DFT results

Formula, Symmetry, Method, Average volume per atom [Å³ per atom]
Al2PdSc3, Fd-3m, r2SCAN, 19.2
Ba2Sr3Sc4Rh2Si2O10, I4/mmm, PBEsol, 15.3